Computed values

interfacial F interstitial in the C49-TiSi₂(021)/Si(110) contact (at a coverage of 1.19 × 10¹⁴ atoms cm⁻²) was studied in r²SCAN (remark: another sort of site lies lower; the contact is strongly strained; an idealized interface; this method failed its lab check), where its energy of the interstitial configuration in the interior of silicon, measured from the primary interface site equals 2.42 eV, its E_rel of the interface interstitial vs. the main interface site equals 0.00 eV, its impurity energy on the silicon sublattice deep inside C49-TiSi₂, measured from the main interface site equals 2.65 eV and its interstitial impurity energy in bulk C49-TiSi₂ relative to the main interface site equals 3.69 eV. Within HSE, S in place of Si at the interface of C49-TiSi2(021) on Si(110) (1.19×10¹⁴ per cm²) (remark: another sort of site lies lower; the contact is strongly strained; an idealized interface; the same calculation in r2SCAN failed its lab check) is found to have a total energy with the impurity replacing Si in the interior of Si minus that with it at the main interface site of 2.40 eV, an energy at the substitutional site in the third Si atomic layer relative to the main interface site of 1.38 eV, a site energy w.r.t. the main interface site (substitutional, 1st Si atomic layer) of 0.02 eV, an E_rel of the interface interstitial vs. the main interface site of -1.09 eV, a relative energy of the impurity replacing Si in the fourth C49-TiSi₂ atomic layer, with respect to the main interface site of 0.00 eV and an impurity energy on the silicon sublattice deep inside C49-TiSi₂, measured from the main interface site of 1.34 eV. Se in place of Si at the interface of NiSi(212) on Si(001) (1.69×10¹⁴ per cm²) was studied in r²SCAN (remark: the contact is strongly strained; an idealized interface; this method failed its lab check), where its total energy with the impurity replacing Si in the interior of Si minus that with it at the main interface site equals 1.42 eV, its ΔE (substituting for Si in Si atomic layer 7, with respect to the main interfacial site) equals 1.33 eV, its energy at the substitutional site in the third Si atomic layer relative to the main interface site equals 0.32 eV, its energy change on moving the impurity from the main interface site to a substitutional site in the second atomic layer of Si equals 0.15 eV, its site energy w.r.t. the main interface site (substitutional, 1st Si atomic layer) equals 0.00 eV and its ΔE (substituting for Si in bulk NiSi, relative to the main interface site) equals 1.32 eV. CoSi₂(001)/Si(001) interface with 1/2 ML of Co and Ge substituted for Si (at a coverage of 1.69 × 10¹⁴ atoms cm⁻²) was studied in r²SCAN (remark: the contact is strongly strained; an idealized interface; this method failed its lab check), where its total energy with the impurity replacing Si in the interior of Si minus that with it at the main interface site equals 0.02 eV, its ΔE (substituting for Si in Si atomic layer 7, with respect to the main interfacial site) equals 0.01 eV, its energy at the substitutional site in the third Si atomic layer relative to the main interface site equals 0.00 eV, its energy change on moving the impurity from the main interface site to a substitutional site in the second atomic layer of Si equals 0.01 eV, its site energy w.r.t. the main interface site (substitutional, 1st Si atomic layer) equals 0.02 eV and its ΔE (substituting for Si in bulk CoSi₂, relative to the main interface site) equals 0.68 eV. silicon sitting on aluminum or gallium sites where the AlAs layer meets the underlying GaAs(001) (at a coverage of 1.56 × 10¹⁴ atoms cm⁻²) was studied in r²SCAN, where its ΔE (substituting for Ga in bulk GaAs, relative to the main interface site) equals -0.02 eV, its ΔE vs. main interface site (Ga site, GaAs atomic layer 8) equals -0.02 eV, its impurity energy on the Ga sublattice in the fourth atomic plane of GaAs, referenced to the principal interfacial site equals 0.01 eV, its E(Ga site, 2nd GaAs atomic layer) − E(main interface site) equals 0.00 eV, its E(Al site, 1st atomic layer of AlAs) − E(main interface site) equals 0.02 eV and its ΔE (substituting for Al in bulk AlAs, relative to the main interface site) equals 0.03 eV. Within r²SCAN, substitutional B on the Al, Ga or In site at the In₀.₅Al₀.₅P/In₀.₅Ga₀.₅P(001) heterointerface (at a coverage of 1.55 × 10¹⁴ atoms cm⁻²) is found to have an E(Al site, 1st atomic layer of In₀.₅Al₀.₅P) − E(main interface site) of 0.07 eV, a ΔE (substituting for In in bulk In₀.₅Al₀.₅P, relative to the main interface site) of 0.23 eV and a ΔE (substituting for Al in bulk In₀.₅Al₀.₅P, relative to the main interface site) of 0.09 eV. Si→B substitution at the TaSi₂(10-10)/Si(001) junction interface (at a coverage of 1.12 × 10¹⁴ atoms cm⁻²) was studied in r²SCAN (remark: a nearly equal site gives another shift; the contact is strongly strained; an idealized interface; this method failed its lab check), where its total energy with the impurity replacing Si in the interior of Si minus that with it at the main interface site equals 0.66 eV, its energy change on moving the solute from the main interface site to a substitutional site in the 6th Si atomic layer equals 0.49 eV, its energy at the substitutional site in the third Si atomic layer relative to the main interface site equals 0.24 eV, its energy change on moving the impurity from the main interface site to a substitutional site in the second atomic layer of Si equals 0.00 eV, its site energy w.r.t. the main interface site (substitutional, 1st Si atomic layer) equals 0.10 eV and its E(Si site, 1st atomic layer of TaSi₂) − E(main interface site) equals 0.00 eV. Ge→Sb substitution at the Y₃Ge₅(0001)/Ge(111) junction interface (at a coverage of 1.2 × 10¹⁴ atoms cm⁻²) was studied in HSE (remark: an idealized interface; the same calculation in r2SCAN failed its lab check), where its total energy with the impurity replacing Ge in the interior of Ge minus that with it at the main interface site equals 0.92 eV, its energy at the substitutional site in the third Ge atomic layer relative to the main interface site equals 0.76 eV, its E(Ge site, 2nd Y₃Ge₅ atomic layer) − E(main interface site) equals 0.00 eV and its ΔE (substituting for Ge in bulk Y₃Ge₅, relative to the main interface site) equals -0.04 eV. Si→Ge substitution at the ZrSi(001)/Si(111) junction interface (at a coverage of 1.95 × 10¹⁴ atoms cm⁻²) was studied in HSE (remark: the contact is strongly strained; an idealized interface; the same calculation in r2SCAN failed its lab check), where its total energy with the impurity replacing Si in the interior of Si minus that with it at the main interface site equals 0.13 eV, its energy at the substitutional site in the third Si atomic layer relative to the main interface site equals 0.13 eV, its site energy w.r.t. the main interface site (substitutional, 1st Si atomic layer) equals 0.00 eV, its E(Si site, 1st atomic layer of ZrSi) − E(main interface site) equals 0.11 eV and its ΔE (substituting for Si in bulk ZrSi, relative to the main interface site) equals 0.37 eV. P in place of Si at the interface of Mo(110) on 4H-SiC(0001) (1.22×10¹⁴ per cm²) was studied in r²SCAN (remark: a lone dopant may differ; an idealized interface; this method failed its lab check on Si and Ge), where its ΔE(X_Si, 4H-SiC bulk) vs. main interface site equals 1.92 eV, its E(Si site, 5th atomic layer of 4H-SiC) − E(main interface site) equals 1.28 eV, its energy relative to the main interface site for a dopant substituting for Si in the 3rd atomic layer of 4H-SiC equals 0.76 eV and its substitutional site energy at Si in the 4H-SiC atomic layer nearest the interface, measured from the main interface site equals 0.00 eV. Within r²SCAN, germanium sitting on gallium or indium sites where the In₀.₅Ga₀.₅As layer meets the underlying InP(001) (at a coverage of 1.43 × 10¹⁴ atoms cm⁻²) is found to have a ΔE (substituting for Ga in bulk In₀.₅Ga₀.₅As, relative to the main interface site) of 0.01 eV and a ΔE (substituting for In in bulk In₀.₅Ga₀.₅As, relative to the main interface site) of -0.03 eV. Within r²SCAN, interfacial Te occupying the Si site in the C54-TiSi₂(010)/Si(001) contact (at a coverage of 1.35 × 10¹⁴ atoms cm⁻²) (remark: a nearly equal site gives another shift; the contact is strongly strained; an idealized interface; this method failed its lab check) is found to have a total energy with the impurity replacing Si in the interior of Si minus that with it at the main interface site of 2.01 eV, a ΔE (substituting for Si in Si atomic layer 7, with respect to the main interfacial site) of 1.90 eV, an energy at the substitutional site in the third Si atomic layer relative to the main interface site of 0.06 eV, an energy change on moving the impurity from the main interface site to a substitutional site in the second atomic layer of Si of 0.24 eV, a site energy w.r.t. the main interface site (substitutional, 1st Si atomic layer) of 0.12 eV and a layer-resolved impurity site energy, silicon site, atomic layer 2 of TiSi₂ (C54 phase), vs. main interface site of 0.00 eV. Within r²SCAN, Ga_Ge or Ga_Si at the Ge/Si₀.₂₅Ge₀.₇₅(001) heterointerface (at a coverage of 1.59 × 10¹⁴ atoms cm⁻²) (remark: the alloy is an ordered stand-in) is found to have a site energy w.r.t. the main interface site (substitutional, 1st Ge atomic layer) of 0.01 eV, an energy change on moving the impurity from the main interface site to a substitutional site in the second atomic layer of Ge of 0.00 eV and a total energy with the impurity replacing Ge in the interior of Ge minus that with it at the main interface site of -0.03 eV. Sn_Si substitutional defect at the interface of beta-Si₃N₄ on Si(111) (at a coverage of 1.95 × 10¹⁴ atoms cm⁻²) was studied in HSE (remark: a nearly equal site gives another shift; an idealized interface; this method failed its lab check), where its total energy with the impurity replacing Si in the interior of Si minus that with it at the main interface site equals 0.42 eV, its energy at the substitutional site in the third Si atomic layer relative to the main interface site equals 0.00 eV, its site energy w.r.t. the main interface site (substitutional, 1st Si atomic layer) equals 0.13 eV and its ΔE(X_Si, bulk β-Si₃N₄), referenced to the main interface site equals 3.78 eV. Cl_i at the GaP/Si(001) heterointerface (at a coverage of 1.69 × 10¹⁴ atoms cm⁻²) was studied in r²SCAN, where its energy of the interstitial configuration in the interior of silicon, measured from the primary interface site equals 0.04 eV, its E_rel of the interface interstitial vs. the main interface site equals 0.00 eV and its E(interstitial in GaP bulk) − E(main interface site) equals 0.71 eV. Within r²SCAN, P impurity on a mixed (Ge,Si) site at the interface between CoSi₂(001) and Si₀.₅Ge₀.₅(001) (at a coverage of 1.62 × 10¹⁴ atoms cm⁻²) (remark: the contact is strongly strained; an idealized interface; this method failed its lab check) is found to have an E(Si site, 1st atomic layer of CoSi₂) − E(main interface site) of 0.00 eV, an E(Si site, 2nd CoSi₂ atomic layer) − E(main interface site) of 0.47 eV, a ΔE (substituting for Co in bulk CoSi₂, relative to the main interface site) of 0.62 eV and a ΔE (substituting for Si in bulk CoSi₂, relative to the main interface site) of 0.60 eV. Within r²SCAN, Si→Sn substitution at the ScSi(010)/Si(001) junction interface (at a coverage of 1.69 × 10¹⁴ atoms cm⁻²) (remark: an idealized interface; this method failed its lab check) is found to have a ΔE (substituting for Si in bulk ScSi, relative to the main interface site) of 0.18 eV. Within r²SCAN, Ge→P substitution at the TiGe₂(010)/Ge(001) junction interface (at a coverage of 1.24 × 10¹⁴ atoms cm⁻²) (remark: the contact is strongly strained; an idealized interface; this method failed its lab check) is found to have a total energy with the impurity replacing Ge in the interior of Ge minus that with it at the main interface site of 1.45 eV, a ΔE (substituting for Ge in Ge atomic layer 7, with respect to the main interfacial site) of 1.22 eV, an energy at the substitutional site in the third Ge atomic layer relative to the main interface site of 0.62 eV, a site energy w.r.t. the main interface site (substitutional, 1st Ge atomic layer) of 0.37 eV, an E(Ge site, 1st atomic layer of TiGe₂) − E(main interface site) of 0.00 eV and an E(Ge site, 2nd TiGe₂ atomic layer) − E(main interface site) of 0.10 eV. Within r²SCAN, antimony impurity on the Si site at an abrupt Si(111)/SiO₂ interface (at a coverage of 1.95 × 10¹⁴ atoms cm⁻²) (remark: a nearly equal site gives another shift; energies inside the oxide are probably several eV too high; an idealized interface; this method failed its lab check) is found to have a total energy with the impurity replacing Si in the interior of Si minus that with it at the main interface site of 0.04 eV, an energy change on moving the solute from the main interface site to a substitutional site in the 6th Si atomic layer of 0.03 eV, an energy at the substitutional site in the third Si atomic layer relative to the main interface site of 0.00 eV, an energy change on moving the impurity from the main interface site to a substitutional site in the second atomic layer of Si of 0.04 eV, a site energy w.r.t. the main interface site (substitutional, 1st Si atomic layer) of 1.14 eV and a ΔE(X_O, interface) vs. main interface site of 0.01 eV. Within r²SCAN, interfacial Te occupying the As site at the Ag(110)/GaAs(110) contact (at a coverage of 2.2 × 10¹⁴ atoms cm⁻²) (remark: a lone dopant may differ; an idealized interface; this method failed its lab check on Si and Ge) is found to have a ΔE (substituting for As in bulk GaAs, relative to the main interface site) of 1.32 eV, an E(As site, 5th atomic layer of GaAs) − E(main interface site) of 0.95 eV, an E(As site, 2nd GaAs atomic layer) − E(main interface site) of 0.19 eV and an E(As site, 1st atomic layer of GaAs) − E(main interface site) of 0.00 eV. Within HSE, interfacial In_Si in the graded model of SiO₂ on Si(110) (at a coverage of 1.59 × 10¹⁴ atoms cm⁻²) (remark: energies inside the insulator are largely the cost of charging the slab; an idealized interface; this method failed its lab check) is found to have a total energy with the impurity replacing Si in the interior of Si minus that with it at the main interface site of 0.40 eV and an energy change on moving the impurity from the main interface site to a substitutional site in the second atomic layer of Si of 0.00 eV. Within HSE, Si→Sb substitution at the PdSi(001)/Si(111) junction interface (at a coverage of 1.3 × 10¹⁴ atoms cm⁻²) (remark: an idealized interface; the same calculation in r2SCAN failed its lab check) is found to have a total energy with the impurity replacing Si in the interior of Si minus that with it at the main interface site of 1.05 eV, an energy at the substitutional site in the third Si atomic layer relative to the main interface site of 0.51 eV, an E(Si site, 1st atomic layer of PdSi) − E(main interface site) of 0.00 eV and a ΔE (substituting for Si in bulk PdSi, relative to the main interface site) of 0.77 eV. Within HSE, P in place of Ge or Si at the interface of Ti5Si3(0001) on Si0.5Ge0.5(111) (1.88×10¹⁴ per cm²) (remark: another sort of site lies lower; the contact is strongly strained; an idealized interface; the same calculation in r2SCAN failed its lab check) is found to have a ΔE (substituting for Ge in bulk Si₀.₅Ge₀.₅, relative to the main interface site) of 2.16 eV, a ΔE vs. main interface site (Ge site, 3rd atomic layer of Si₀.₅Ge₀.₅) of 1.49 eV, an E(Si site, 2nd Ti₅Si₃ atomic layer) − E(main interface site) of 0.00 eV and a ΔE (substituting for Si in bulk Ti₅Si₃, relative to the main interface site) of 0.78 eV. O as an interstitial at the interface of CoSi2(001) on Si(001), sevenfold (1.69×10¹⁴ per cm²) was studied in HSE (remark: another sort of site lies lower; the contact is strongly strained; a lone dopant may differ; an idealized interface; the same calculation in r2SCAN failed its lab check), where its energy of the interstitial configuration in the interior of silicon, measured from the primary interface site equals 0.36 eV, its E_rel of the interface interstitial vs. the main interface site equals 0.00 eV, its E(Co site, 1st atomic layer of CoSi₂) − E(main interface site) equals -0.38 eV and its E(interstitial in CoSi₂ bulk) − E(main interface site) equals 1.51 eV.